1. amorphous SiO2 with 4.1 OH per nm², reaction O-H* + O-VO(OiPr)2* → (O)2VO(OiPr)* + iPrOH (later ligand exchange; following O-H* + VO(OiPr)3 → O-VO(OiPr)2* + iPrOH; the grafted V is bonded to one O of the surface), 1.45 nm² cell: r2SCAN+rVV10 (remark: one patch of a glass that a learned potential made) Bader charge of the reacting V atom at the transition state 2.29 e